First-principles data

When a (0 0 1)-oriented surface of orthorhombic La2SiO4Se (#57) (outermost layer a half layer of LaSe, subsurface O, from the bulk band edges) is calculated with DFT-r2SCAN, the conduction band minimum below the vacuum level is 1.50 eV.
When a random alloy of CdS0.25Te0.75 (P63mc) is calculated with r2SCAN+rVV10, the mixing enthalpy is 21.3 meV per atom, the symmetric Margules parameter W is 0.227 eV per shared site, the calculated density is 5.62 g/cm³ and the (V − V_Vegard)/V_Vegard is -0.4 %.